AlP(110)/Sr₃BiN(110) heterojunction / r2SCAN+rVV10 with HSE06 band edges / VBO (film relative to the substrate): -1.75 eV / CBO (film relative to the substrate): -0.21 eV
F-43m GaAs(100) on Pnma LaYO3(100) / r2SCAN+rVV10 / interface separation energy: 1.06 J/m2 / d_min (film–substrate): 1.87 Å / interface dipole potential: 1.48 eV